Simulation summary

Rb2NaAsF6 (Fm-3m) by r2SCAN meta-GGA → mass density 3.96 g/cm^3, energy relative to the most stable decomposition products 47 meV/atom, cohesive energy E_c 3.76 eV/atom
IrPS (P213) by HSE06 hybrid DFT → ΔH_f -0.95 eV/atom
B2 FeCo (Pm3̄m) by OFR2 → maximum atomic magnetic moment μ_max 2.88 μB, μ_0M 2.41 T, abs(P(E_F)) 54 %, energy advantage of parallel spin alignment over the best alternative arrangement 240 meV per magnetic atom [observed: ordered moment 2.9 μB (for Fe), saturation magnetisation 2.433 T (wairauite)]
Ti₂ZnN MAX phase by DFT (PBEsol) → net magnetization 0.00 μB/atom